Simulation summary

Within r2SCAN+rVV10, Sr3Fe2O5Br2 in bilayer form (remark: this method failed a lab check: normal stiffness) is found to have an out-of-plane interlayer stiffness of 35.9 GPa/nm.